DFT results

When the Oᵢ–S_Si pair in Si (Cs-symmetric defect, net charge 0) is calculated with r2SCAN, the mean distance from O to 2 Si neighbours (for the defect's O, 64-site cell, one k-point) is 1.671 Å, the mean distance from S to 2 Si neighbours (for the defect's S, 64-site cell, one k-point) is 2.214 Å and the net spin moment is 0 μB.